Simulation summary

Crystal; Symmetry; Functional; Result
cubic perovskite AgMgF3; Pm-3m; HSE06; "high-frequency relative permittivity 2.44; frequency of the softest optical mode at the Brillouin-zone center 62 cm^-1; highest Γ-point phonon frequency including LO–TO splitting 572 cm^-1"
trigonal NaMg2Sn2; P-3m1, No. 164; r2SCAN; net magnetic moment μ 0.00 Bohr magnetons per atom
tetragonal Na2MgIn3; P4/mmm, No. 123; PBE; net magnetic moment μ 0.00 Bohr magnetons per atom
LaBrCl; P4/nmm; r²SCAN+rVV10; ΔEf -2.29 eV atom⁻¹